Simulation summary

Calculations on an In atom (neighbours O at 2.05, 2.09, 2.11, 2.18 and 2.23 Å; nearest metal In at 3.26 Å; 2.74 Å from the defect) at an O vacancy (charge +1; the missing O was bonded to 3 In and 1 Zn; nearest metals In at 1.7 Å, Zn at 2.4 Å, In at 2.7 Å, In at 2.9 Å and In at 2.9 Å) in amorphous InZnO_x (In/Zn = 5/1) with HSE06 on r2SCAN geometries (remark: a learned potential made the glass; it may ionize in a larger cell; this form is never the stable one in HSE06) yield a s contribution to the local spin moment in the PAW sphere of 0.011 electrons, a spin-up minus spin-down p occupancy of the atom's PAW sphere of 0.006 electrons and an on-site d spin population (PAW sphere) of 0.004 electrons.

Calculations on the gas-phase reaction Si(NMe2)3(NEt2) → Si(NHEt)(NMe2)3 + C2H4 with transition-state theory on CCSD(T)//PBE0-D3(BJ) (remark: not checked against measurements) yield a log10 of the high-pressure-limit rate constant in s⁻¹ at 200 °C of -18.7, a log10 of the high-pressure-limit rate constant in s⁻¹ at 300 °C of -13.1 and a log10 of the high-pressure-limit rate constant in s⁻¹ at 400 °C of -9.2.

With optB88-vdW//rev-vdW-DF2, we obtain for the reaction Ni(CH2CHCH2)(Cp)* + H* → Ni(Cp)* + CH3CHCH2* on Ni(111) (remark: the same calculation in rev-vdW-DF2 missed its lab check; the path may rise further; a much lower path may exist; only an estimate, as no saddle converged) an activation energy Ea (reference: reactants adsorbed separately) of 1.21 eV.

With transition-state theory on HSE06-D3(BJ)//r2SCAN+rVV10, we obtain for the reaction N-H* + Hf(NO3)4 → N-Hf(NO3)3* + HNO3 on a-Si3N4 with 4.3 NH2/nm² and 4.3 NH/nm² (1.16 nm² cell, gas at 10 Pa) (remark: r2SCAN+rVV10 missed its lab check on sticking probabilities; crowded by its periodic images; its edge-sharing tetrahedra may be unusually reactive; one patch of a glass that a learned potential made; the slab has a lower form) a kB T² d ln k/dT for the reaction from the adsorbed state at 250 °C of 1.00 eV, a log10 of the surface reaction rate constant relative to the adsorbed state, k in s⁻¹, T = 250 °C of 2.5, a common logarithm of the rate coefficient for the reverse process (per second) at 250 °C of 11.5 and a log10 of the reactive uptake coefficient at 250 °C of -0.6.

With PBEsol on rescaled r2SCAN geometries, we obtain for an isolated [100] wire in vacuum, 0.98 nm in diameter, of TaP (space group I4_1md, tetragonal) (16 atoms per repeat, as Ta8P8) a maximum atomic magnetic moment of 0.28 μB, a lowest site magnetic moment (largest moment taken as positive) of -0.01 μB and a sum of local magnetic moments per 16-atom cell of 0.48 μB.

Calculations on HI on unpassivated NiSi(010) in Pnma notation (short axis = b) (coverage 0.89 per nm², intact) with r2SCAN+rVV10 (remark: not checked against measurements; the thin slab distorts; at best metastable, as a reacted form is lower in r2SCAN+rVV10) yield an E_ads (negative for stable adsorption) of -0.62 eV.

With r2SCAN+rVV10, we obtain for wurtzite AlN alloyed with Mg and Ta at 16.7% and 8.33% of the cation sites, respectively ((0001) film at 0% biaxial strain, one quasi-random Al36Mg8Ta4N48 cell, uniform polarization reversal through the layered hexagonal structure) (remark: not checked against measurements) a polarization reversal barrier of 317.0 meV per formula unit, an E_reversed − E_initial (dopants fixed in place) of 6.6 meV per formula unit and a ½ΔP on switching, c-axis component of 127.3 μC cm⁻².

Calculations on a shorted capacitor of wurtzite Ga0.67Sc0.33N (0001) between Al(111) electrodes (8 cation planes thick, ordered alloy with zigzag chains of the rarer cation, fcc Al strained to fit the film, single domain, planes counted from the interface that the polarization points away from) with r2SCAN+rVV10 (remark: not checked against measurements; an electrode reconstructed; an interface reacted) yield a DOS(EF) of cation plane 7 of 0.012 per eV per cation and a DOS(EF) of cation plane 8 of 0.083 per eV per cation.

With RPBE, we obtain for Cl replacing Co at the coincidence heterointerface of CoSi(001) in the B20 structure and the Ti-terminated (111) face of TiN (one solute atom per 1.15 nm², matched at 6:15 surface cells, rotated by 0°, TiN strained by 1.5% and -2.4%) (remark: not checked against measurements; an idealized interface, with no sites tried inside the TiN; the interface was relaxed in a higher electronic state; the solute relaxes over 1 Å off that site) a ΔE_seg for the lowest-energy segregation site, bulk CoSi substitutional reference (negative = attractive) of -3.61 eV.

With r2SCAN+rVV10, we obtain for AlMe2(OiPr) adsorbed on bare α-Al2O3(0001) (coverage 0.73 per nm², reacted: split into AlC4H10O (on Al and O) and CH3 (on Al), 1 Al-C bond opened) (remark: not checked against measurements; counts from the monomer, though the vapour can be largely dimers; other products may be lower) an E_ads for reactive adsorption from the gas phase (negative if exothermic) of -5.14 eV.

With PBE0-D3(BJ)//ωB97X-D3(BJ), we obtain for the gas-phase dissociative electron attachment e⁻ + In(C5Me5)Me2 → InMe2 + C5Me5⁻ (remark: not checked against measurements) a reaction threshold energy from thermochemistry at 0 K of 0.98 eV.

With LAK on r2SCAN geometries, we obtain for an H atom (neighbours In at 1.96 Å (which has 5 O), In at 2.03 Å (5 O); nearest O at 2.72 and 2.75 Å) at interstitial H (charge -1; as H on metal; nearest metals In at 2.0 Å, In at 2.0 Å, In at 2.8 Å, In at 2.9 Å and In at 3.0 Å) in amorphous InGaZnO_x (In/Ga/Zn molar ratio 3/1/1) (remark: such values missed their lab check, which had only other elements; a learned potential made the glass; usually not the lowest form at this charge; includes a lasting rearrangement of the glass) an electric quadrupole coupling constant C_Q of the ²H nucleus of 0.049 MHz and an EFG asymmetry parameter η of 0.12.

Calculations on rutile-phase TiO2 containing 2 Sc in place of Ti and 2 Cl in place of O per 8 formula units (lowest arrangement found, stress-free, space group Imma, the ideal rutile cell's axes a ≤ b) with PBEsol (remark: not checked against measurements; its symmetry isn't settled) yield a cell parameter a of 4.798 angstrom, a length of lattice vector b of 4.798 angstrom, a cell parameter along the c axis of 3.077 angstrom, a formula-unit volume of 35.19 Å³ and a largest absolute difference between a cell angle and 90° of 6.4 °.

With r2SCAN+rVV10, we obtain for MoCl5 adsorbed on a full inhibitor layer of butanal (bound by butanal → C4H7O* + ½ H2; 3.8 per nm²) on bare Ru(0001) (1.57 nm² cell) (remark: not checked against measurements; it binds more strongly between the inhibitors; the adsorbed precursor is ionized, so this holds only at about one per cell) a molecular E_ads, negative for exothermic adsorption of -1.47 eV.

With rev-vdW-DF2//PBE0-D3(BJ), we obtain for the gas-phase reaction AlHCl2 → AlCl2 + H (remark: not checked against measurements) a reaction enthalpy ΔrH at T = 298 K of 339.1 kJ mol⁻¹.

Calculations on an F atom (bonded to W) of intact adsorbed WF6 on bare Mo(110) (coverage 0.89 per nm²) with r2SCAN+rVV10 (remark: partly dissociated, with a bond stretched by over 18%; at best metastable, as a reacted form is lower) yield a r(F-W) of 1.90 angstrom and a height above the topmost non-hydrogen atom of the adsorbate-free surface of 3.9 angstrom.

With HSE06, we obtain for Ge on As's site in zinc-blende GaAs (space group F-43m) (charge -1) a direction-independent on-site spring constant k of germanium of 12.8 eV/Å².

With ωB97M-V/SMD//B3LYP-D4, we obtain for HF-induced splitting of SiH2(OH)-Ge(GeH3)3 (SiGe model cluster) at its Si–Ge bond under aqueous conditions (3 further explicit waters, etchant at 1 mol/L, associative path) (remark: this method missed its lab check) a reactant complex (RC) electronic energy relative to infinitely separated reactants of -38.9 kJ mol⁻¹, an Eel(TS1) − Eel(separated reactants) for Si–F bond formation with 2 H transfers of -11.5 kJ mol⁻¹, an electronic energy of formation of the first intermediate (adduct) from the isolated reactants of -16.4 kJ mol⁻¹, a second-step (Si–Ge bond scission) transition-state electronic energy relative to the reactants at infinite separation of -15.1 kJ mol⁻¹, an electronic energy of the second intermediate (bond cleaved, new group on the central atom) relative to the separated reactants of -24.7 kJ mol⁻¹ and a TS3 electronic energy (H transfer, vs. free reactants) of -14.5 kJ mol⁻¹.

With r²SCAN, we obtain for the (V_O–Sn_In) defect complex in InGaZnO4 (space group P2/m, monoclinic) (with its cations ordered, on the In site with 6 O neighbours at a mean 2.19 Å and the O site with 1 Ga + 3 In neighbours at a mean 2.15 Å, net spin 0 μB at charge +3 and 1 μB at charge +2, in a metastable form at charge +2) (remark: one charge is never the lowest (negative U); the pair isn't bound at some charges; one vibration describes it poorly; such values missed their lab check) a S (q = +3, from the q = +2 geometry) of 38, a 1D effective phonon energy ħΩ, charge +3, +3/+2 CCD of 19 meV, a 1D effective phonon energy ħΩ, charge +2, +3/+2 CCD of 17 meV and an emission FWHM at 0 K for hole capture in charge state +2 of 0.35 eV.

With PBEsol, we obtain for polar orthorhombic ZrO2 (space group Pca2_1) with 3.12% of the cations replaced by Mg and 3.12% by Mo (stress-free, one quasi-random Zr30MgMoO64 cell, single domain, axis 1 the long one and 3 along the polarization as counted from fluorite) (remark: not checked against measurements) a piezoelectric tensor component d33 of -2.6 pm/V, a piezoelectric tensor component d31 of -4.8 pm/V, a piezoelectric tensor component d32 of -3.1 pm/V, a piezoelectric tensor component d15 of -4.3 pm/V, a piezoelectric tensor component d24 of 10.3 pm/V and a thin-film piezoelectric coefficient d33,f along c, substrate-clamped of -4.96 pm/V.

Calculations on the reaction Si-O + HF → Si-F + H-O of one molecule with one Si-O bond in amorphous silicon oxycarbide with 9% C and no H (modelled as Si42C10O64) (at one 1.7 Å bond picked for a low transition state, with the attacked Si bonded to 3 O and 1 C, and the leaving O to 2 Si at an angle of 125° to the bond) with r2SCAN on r2SCAN+rVV10 geometries (remark: not checked against measurements; the glass is a bond-switching model) yield a pre-reactive complex energy relative to the separated reactants (free molecule and empty glass) of -0.29 eV.

With PBEsol at r2SCAN's lattice, we obtain for the (S_O–Al_Si) defect complex in alpha-quartz SiO2 (space group P3_221, trigonal) (charge 0, C1 symmetry, atom: the defect's Al, with 3 O and 1 S as neighbours) an Einstein frequency along the stiffest axis (all other atoms fixed) of 621 cm-1.

With rev-vdW-DF2, we obtain for Cl atom adsorbed on Rh(111) at a Cl precoverage of 4.0 nm⁻² (1.01 nm² cell) a Bader charge on the adsorbate (net) of -0.36 e, a ΔΦ (after minus before adsorption) of 0.13 eV and a harmonic ν_max of the adsorbate of 235 cm-1.

Calculations on Cl in place of one Si atom 2.1 Å below the Sc-terminated ScSi(010) surface (axes c < a < b) with rev-vdW-DF2 (remark: this method missed its lab check on pure metals; run without spin, though it may be magnetic; reference state: run without spin, though it may be magnetic) yield an E_segr from a like site at 5.4 Å depth to this site (negative if exothermic) of -0.28 eV.